Simulation summary

Within r²SCAN, CrTaO4 (I41md) is found to have a magnetic moment per atom of 0.00 μ_B/atom.

Within r²SCAN, tetragonal TaCuAg2Te4 (P-42m, #111) is found to have a magnetic moment per atom of 0.00 μ_B/atom.

Within r²SCAN, La2PtCu3 (Imm2) is found to have a magnetic moment per atom of 0.00 μ_B/atom.

LaZnGa3 (I4mm) was studied in r²SCAN, where its magnetic moment per atom equals 0.00 μ_B/atom.